## orthorhombic ordered Ta$_{0.5}$Nb$_{0.5}$P in Imm2, -1.2% biaxial strain in the (010) plane
DFT-PBE results
minimum optical phonon frequency ω$_{min}$ at the Γ point (imaginary modes negative): 162.3 cm^-1

## cubic Mg$_4$N$_4$Zr in P$\bar{4}$3m
PET-MAD-S 1.6 (machine-learned potential) results
minimum optical phonon frequency ω$_{min}$ at the Γ point (imaginary modes negative): 222.1 cm^-1

## monoclinic Ge$_2$MoSi$_4$W$_2$ in Cm
PET-OMAD-S (machine-learned potential) results
minimum optical phonon frequency ω$_{min}$ at the Γ point (imaginary modes negative): 123.1 cm^-1

## L10 NiFe in P4/mmm, +2% biaxial strain in the (001) plane, other dimensions held
SevenNet-l3i5 (machine-learned potential) results
minimum optical phonon frequency ω$_{min}$ at the Γ point (imaginary modes negative): 166.9 cm^-1

## tetragonal AlCu$_3$ in P4/mmm, -3% uniaxial strain along [001]
EAM (force field) results
minimum optical phonon frequency ω$_{min}$ at the Γ point (imaginary modes negative): 163.8 cm^-1

## Hg5Se4Te in I-4m2, -1% uniaxial strain along [001]
MACE-MPA-0 (machine-learned potential) results
minimum optical phonon frequency ω$_{min}$ at the Γ point (imaginary modes negative): 20.70 cm^-1

## hexagonal Ge$_2$NiPd$_2$Pt in P$\bar{6}$m2
PET-OMat-S (machine-learned potential) results
minimum optical phonon frequency ω$_{min}$ at the Γ point (imaginary modes negative): -93.12 cm^-1

## orthorhombic MoSe$_9$W$_2$ in Cmmm
WC results
minimum optical phonon frequency ω$_{min}$ at the Γ point (imaginary modes negative): -97.21 cm^-1

## Y2GaAl3N6 in Cm
MACE-MPA-0 (machine-learned potential) results
minimum optical phonon frequency ω$_{min}$ at the Γ point (imaginary modes negative): 88.90 cm^-1

## Hf2SnSiO8 in Pmmm
SevenNet-0 (machine-learned potential) results
minimum optical phonon frequency ω$_{min}$ at the Γ point (imaginary modes negative): -183.2 cm^-1

## tetragonal O$_6$PbSnSr$_2$ in P4/mmm
MACE-MPA-0 (machine-learned potential) results
minimum optical phonon frequency ω$_{min}$ at the Γ point (imaginary modes negative): -179.7 cm^-1

## 4H-zinc monosulfide in P6$_3$mc, +0.75% biaxial strain in the (0001) plane
DFT-PBEsol results
minimum optical phonon frequency ω$_{min}$ at the Γ point (imaginary modes negative): 55.29 cm^-1
orientationally averaged electronic relative permittivity ε$_r$,∞: 6.034
n$_{avg}$ (long-wavelength limit, mean over directions): 2.456
birefringence Δn (n$_e$ − n$_o$): -0.001
measured: unstrained ZnS (phase not stated): electronic permittivity 5.13; unstrained ZnS (sphalerite, F-43m): refractive index 2.368 (visible); unstrained ZnS (wurtzite, P63mc): size of the birefringence 0.004 (single crystal, at 1400 nm)

## hexagonal Co$_2$FePd in P$\bar{6}$m2
EAM (force field) results
minimum optical phonon frequency ω$_{min}$ at the Γ point (imaginary modes negative): 75.24 cm^-1

## Ti2MoWFe8 in P3m1
PET-OMat-S (machine-learned potential) results
minimum optical phonon frequency ω$_{min}$ at the Γ point (imaginary modes negative): 80.94 cm^-1

## monoclinic MnNiO$_7$V$_2$ in C2
SevenNet-l3i5 (machine-learned potential) results
minimum optical phonon frequency ω$_{min}$ at the Γ point (imaginary modes negative): 89.80 cm^-1

## rhombohedral copper aluminium ditelluride in R$\bar{3}$m
PET-MAD-S 1.6 (machine-learned potential) results
minimum optical phonon frequency ω$_{min}$ at the Γ point (imaginary modes negative): 52.81 cm^-1